Calculated properties

## Al<sub>3</sub>P<sub>2</sub>As in No. 115, Si at the Al position (SiAl) (site 4 of 4), substituted fraction x = 1/24
PET-OMat-S (machine-learned potential) results
substitution energy E<sub>sub</sub>: 1.1 eV

## Cu<sub>2</sub>ZnGeTe<sub>4</sub> in No. 121, Cr at the Zn position (CrZn), substituted fraction x = 1/4
SevenNet-l3i5 (machine-learned potential) results
substitution energy E<sub>sub</sub>: 0.9 eV

## ordered In<sub>0.5</sub>Ga<sub>0.5</sub>P<sub>0.375</sub>As<sub>0.625</sub> in No. 6, Bi at the As position (BiAs) (site 3 of 5), substituted fraction x = 1/10
r2SCAN meta-GGA results
substitution energy E<sub>sub</sub>: 1.3 eV

## AgCuInGaSe<sub>4</sub> in No. 82, Zn at the In position (ZnIn), substituted fraction x = 1/4
DFT-LDA results
remark: doubtful: it includes the strain energy of another functional's geometry
substitution energy E<sub>sub</sub>: 0.2 eV

## CaAgGe2 in Pnma, Y substituting for Ca, 1 in 8
rev-vdW-DF2 results
remark: doubtful: it includes the strain energy of another functional's geometry
substitution energy E<sub>sub</sub>: -0.3 eV

## RbKSn2Bi2 in P3m1, Sb substituting for Bi (site 2 of 2), 1 in 8
rev-vdW-DF2 results
remark: doubtful: it includes the strain energy of another functional's geometry
substitution energy E<sub>sub</sub>: -0.2 eV

## ordered Hf<sub>0.5</sub>Zr<sub>0.5</sub>As<sub>0.5</sub>P<sub>0.5</sub> in No. 187, Cl at the P position (ClP), substituted fraction x = 1/8
HSE06 hybrid DFT results
substitution energy E<sub>sub</sub>: 2.5 eV

## BaMgGa in P4/nmm, In substituting for Mg, 1 in 8
PBEsol+D3(BJ) results
remark: doubtful: it includes the strain energy of another functional's geometry
substitution energy E<sub>sub</sub>: -0.7 eV

## Na<sub>2</sub>TaBiO<sub>6</sub> in No. 146, Pb at the Na position (PbNa) (site 2 of 2), substituted fraction x = 1/8
BLYP results
substitution energy E<sub>sub</sub>: 1.0 eV

## BaSi2-type BaGe<sub>2</sub>, Bi at the Ge position (BiGe) (site 1 of 3), substituted fraction x = 1/32
r2SCAN meta-GGA results
substitution energy E<sub>sub</sub>: 0.6 eV

## L12 Pt3Sn in Pm-3m, In substituting for Pt, 1 in 24
PET-OMat-S (machine-learned potential) results
substitution energy E<sub>sub</sub>: 0.7 eV

## zinc blende ZnTe, Re at the Zn position (ReZn), substituted fraction x = 1/16
WC results
remark: doubtful: it includes the strain energy of another functional's geometry
substitution energy E<sub>sub</sub>: 5.3 eV

## AlB<sub>3</sub>P<sub>4</sub> in No. 160, S at the P position (SP) (site 3 of 4), substituted fraction x = 1/16
MACE-MPA-0 (machine-learned potential) results
substitution energy E<sub>sub</sub>: -0.8 eV

## 1T-TiS<sub>2</sub>, As at the Ti position (AsTi), substituted fraction x = 1/9
SevenNet-l3i5+D3(BJ) (machine-learned potential) results
substitution energy E<sub>sub</sub>: 4.0 eV

## K<sub>4</sub>Zr<sub>5</sub>O<sub>12</sub> in No. 164, Cs at the K position (CsK) (site 2 of 2), substituted fraction x = 1/8
r²SCAN+D3(BJ) results
substitution energy E<sub>sub</sub>: 0.7 eV

## MgZn4 in C2/m, Al substituting for Zn (site 1 of 2), 1 in 24
MACE-MPA-0 (machine-learned potential) results
substitution energy E<sub>sub</sub>: 0.1 eV

## Pb<sub>7</sub>F<sub>12</sub>Br<sub>2</sub> in No. 174, Sn at the Pb position (SnPb) (4-fold site), substituted fraction x = 1/14
DFT-LDA results
substitution energy E<sub>sub</sub>: 0.4 eV

## Sb4Te3 in R-3m, Fe substituting for Sb (site 2 of 4), 1 in 32
r2SCAN meta-GGA results
remark: doubtful: it includes the strain energy of another functional's geometry
substitution energy E<sub>sub</sub>: 0.4 eV

## 4H(b)-TaSe<sub>2</sub>, O at the Se position (OSe) (site 2 of 2), substituted fraction x = 1/24
r²SCAN+D3(BJ) results
substitution energy E<sub>sub</sub>: -1.9 eV

## Ta<sub>4</sub>Nb<sub>3</sub>V in No. 123, Mo at the Nb position (Mo<sub>Nb</sub>) (14-fold site), substituted fraction x = 1/12
r²SCAN+SOC results
substitution energy E<sub>sub</sub>: -0.4 eV

## Sn<sub>2</sub>Ge<sub>7</sub>Si<sub>3</sub> in No. 8, Al at the Sn position (AlSn) (next to 3 Ge and 1 Si), substituted fraction x = 1/6
DFT-LDA results
remark: doubtful: it includes the strain energy of another functional's geometry
substitution energy E<sub>sub</sub>: -0.2 eV

## LaZnSi in No. 187, Li at the Zn position (LiZn), substituted fraction x = 1/8
PET-OMAD-S (machine-learned potential) results
substitution energy E<sub>sub</sub>: 0.4 eV

## PtNi<sub>2</sub>Cu<sub>5</sub> in No. 55, Ag at the Ni position (AgNi), substituted fraction x = 1/8
r2SCAN meta-GGA results
substitution energy E<sub>sub</sub>: 0.3 eV

## La2Au4GaGe3 in P-4m2, Cu substituting for Ga, 1 in 4
HSE06 hybrid DFT results
substitution energy E<sub>sub</sub>: 0.6 eV